Simulation summary

Within binary-encounter-Bethe (BEB) theory on Hartree-Fock orbitals with an ωB97M-V threshold, gaseous RhCp(CO)(OH2) (name: aqua(carbonyl)(cyclopentadienyl)rhodium) (remark: not checked against measurements; Hartree-Fock's electronic state may differ from DFT's) is found to have a total electron-impact ionization cross section at 8 eV of 0.413 Å², a total electron-impact ionization cross section at 10 eV of 1.13 Å², a total electron-impact ionization cross section at 12 eV of 2.31 Å², a total electron-impact ionization cross section at 15 eV of 4.27 Å², a total electron-impact ionization cross section at 20 eV of 8.22 Å² and a total electron-impact ionization cross section at 30 eV of 14.6 Å².

Within binary-encounter-Bethe (BEB) theory on Hartree-Fock orbitals with an ωB97M-V threshold, gaseous BMe(NEtMe) (name: (ethylmethylamido)(methyl)boron) (remark: not checked against measurements) is found to have a total electron-impact ionization cross section at 8 eV of 0.237 Å², a total electron-impact ionization cross section at 10 eV of 0.603 Å², a total electron-impact ionization cross section at 12 eV of 1.09 Å², a total electron-impact ionization cross section at 15 eV of 2.11 Å², a total electron-impact ionization cross section at 20 eV of 5.32 Å² and a total electron-impact ionization cross section at 30 eV of 10.2 Å².

Within binary-encounter-Bethe (BEB) theory on Hartree-Fock orbitals with an ωB97M-V threshold, gaseous Si(NsBu2) (name: (di-sec-butylamido)silicon) (remark: not checked against measurements) is found to have a total electron-impact ionization cross section at 8 eV of 0.788 Å², a total electron-impact ionization cross section at 10 eV of 1.44 Å², a total electron-impact ionization cross section at 12 eV of 2.39 Å², a total electron-impact ionization cross section at 15 eV of 4.64 Å², a total electron-impact ionization cross section at 20 eV of 10.3 Å² and a total electron-impact ionization cross section at 30 eV of 18.7 Å².

Within binary-encounter-Bethe (BEB) theory on Hartree-Fock orbitals with an ωB97M-V threshold, gaseous As(NH2) (name: amidoarsenic) (remark: not checked against measurements; a ground state's spin is unsure) is found to have a total electron-impact ionization cross section at 8 eV of 0.0334 Å², a total electron-impact ionization cross section at 10 eV of 0.412 Å², a total electron-impact ionization cross section at 12 eV of 0.969 Å², a total electron-impact ionization cross section at 15 eV of 1.96 Å², a total electron-impact ionization cross section at 20 eV of 3.40 Å² and a total electron-impact ionization cross section at 30 eV of 5.29 Å².

gaseous AlH2(NEtMe2) (name: (ethyldimethylamine)dihydridoaluminium) was studied in binary-encounter-Bethe (BEB) theory on Hartree-Fock orbitals with an ωB97M-V threshold (remark: not checked against measurements), where its total electron-impact ionization cross section at 8 eV equals 0.957 Å², its total electron-impact ionization cross section at 10 eV equals 1.66 Å², its total electron-impact ionization cross section at 12 eV equals 2.49 Å², its total electron-impact ionization cross section at 15 eV equals 4.01 Å², its total electron-impact ionization cross section at 20 eV equals 7.49 Å² and its total electron-impact ionization cross section at 30 eV equals 12.6 Å².

Within binary-encounter-Bethe (BEB) theory on Hartree-Fock orbitals with an ωB97M-V threshold, gaseous MoBr (name: molybdenum monobromide) (remark: not checked against measurements; its ionization threshold is unsure; Hartree-Fock's electronic state may differ from DFT's) is found to have a total electron-impact ionization cross section at 8 eV of 0.00170 Å², a total electron-impact ionization cross section at 10 eV of 0.393 Å², a total electron-impact ionization cross section at 12 eV of 1.46 Å², a total electron-impact ionization cross section at 15 eV of 3.50 Å², a total electron-impact ionization cross section at 20 eV of 6.01 Å² and a total electron-impact ionization cross section at 30 eV of 8.66 Å².

Within binary-encounter-Bethe (BEB) theory on Hartree-Fock orbitals with an ωB97M-V threshold, gaseous Ta(NMe2)4 (name: tetrakis(dimethylamido)tantalum) (remark: not checked against measurements; Hartree-Fock's electronic state may differ from DFT's) is found to have a total electron-impact ionization cross section at 8 eV of 0.666 Å², a total electron-impact ionization cross section at 10 eV of 1.49 Å², a total electron-impact ionization cross section at 12 eV of 2.89 Å², a total electron-impact ionization cross section at 15 eV of 5.85 Å², a total electron-impact ionization cross section at 20 eV of 13.3 Å² and a total electron-impact ionization cross section at 30 eV of 24.6 Å².

gaseous Mo(MeCp)(NO) (name: (methylcyclopentadienyl)(nitrosyl)molybdenum) was studied in binary-encounter-Bethe (BEB) theory on Hartree-Fock orbitals with an ωB97M-V threshold (remark: not checked against measurements; its ionization threshold is unsure; Hartree-Fock's electronic state may differ from DFT's; a ground state's spin is unsure), where its total electron-impact ionization cross section at 8 eV equals 0.244 Å², its total electron-impact ionization cross section at 10 eV equals 0.702 Å², its total electron-impact ionization cross section at 12 eV equals 1.86 Å², its total electron-impact ionization cross section at 15 eV equals 3.72 Å², its total electron-impact ionization cross section at 20 eV equals 7.72 Å² and its total electron-impact ionization cross section at 30 eV equals 13.9 Å².